MgScS2 in R-3m, (11-20) surface, 3.6 Å film by r2SCAN+rVV10 → work function 2.79 eV
S8Sn3Ti in No. 10, two-dimensional structure, 2 monolayers by TASK → ionization energy 6.90 eV
Rh5Ni4 in I4/mmm, (101) surface, 9.9 Å film by hybrid DFT (HSE06) → theoretical band gap 0.00 eV
CaPtSb in No. 62, As on the Sb site (As_Sb), As doping level: 25% by DFT (PBEsol) → density of states within about 0.4 eV of the Fermi level 0.400 states/eV per atom
S7SeVW3 in No. 156, neutral vacant S site (Va_S) (site 6 of 7), 36-site supercell by rVV10 → density of states within about 0.4 eV of the Fermi level 0.191 states/eV per atom, spin polarisation near the Fermi level -27.99 %, net spin moment of the cell 2.477 μB, largest spin moment on one atom 0.758 μB
MnSe8Ti4 in No. 166 by DFT (LDA) → density of states within about 0.4 eV of the Fermi level 0.543 states/eV per atom, spin polarisation near the Fermi level 1.78 %, largest spin moment on one atom 4.300 μB
Y3AuAl3Ge2 in P31m by DFT (r2SCAN) → density of states within about 0.4 eV of the Fermi level 0.413 states/eV per atom
HfMoNiTi in No. 99, (1 1 0)-oriented surface, d_slab = 6.7 Å by DFT (r2SCAN) → mean distance to the nearest neighbour 2.606 Å, distance between the film's outermost nuclei 4.660 Å, shortest distance between two atoms 2.545 Å
CrFeCo2 in P4/mmm, neutral Cr vacancy, 32-atom cell, from the pure elements by DFT (PBEsol) (remark: doubtful) → defect formation energy 2.26 eV
Ba2F5 in Ibam, Se substituting for F (site 2 of 3), 1 in 20 by r2SCAN+SOC (remark: doubtful: the average over energy may be far from the value at the Fermi level itself, and can even change the other way) → density of states within about 0.4 eV of the Fermi level 0.101 states/eV per atom
BaIn4Ga3 in P4/mmm, Sr substituting for Ba, 1 in 4 by DFT (r2SCAN) → density of states within about 0.4 eV of the Fermi level 0.311 states/eV per atom
Co3FeMnNi2Pd in No. 2 by DFT (r2SCAN) → net moment 1.74 μB/atom
Ti3Nb3Ge4 in C2, Sb substituting for Ge (site 2 of 3), 1 in 12 by r2SCAN+SOC → density of states within about 0.4 eV of the Fermi level 0.420 states/eV per atom
InGa2TeSe2 in P1, neutral Te vacancy (next to 3 Ga), 36-atom cell, from the pure elements by DFT (LDA) (remark: doubtful: it includes the strain energy of another functional's geometry) → defect formation energy 2.24 eV
AlCl4Hg2In in No. 8, Ga on the In site (Ga_In), 1/4 substitution by DFT (r2SCAN) → lattice constant a 6.130 Å, lattice constant b 13.06 Å, lattice constant c 6.298 Å, mean distance from the doped site to its 8 nearest neighbours 3.155 Å, change in volume per atom -1.683 %
Al3Cu2PdZr3 in No. 189, Au on the Cu site (Au_Cu), 1/12 substitution by DFT (r2SCAN) → lattice constant a 6.602 Å, lattice constant c 4.056 Å, mean distance from the doped site to its 9 nearest neighbours 2.788 Å, change in volume per atom 0.685 %